Calculated properties

formula  space group  theory  remark  formation energy referenced to the R3c phases of InScO3 and InGaO3 [meV per atom]
rhombohedral In2ScGaO6  R3, rhombohedral  PBEsol0  doubtful: it includes the strain energy of another functional's geometry  4.619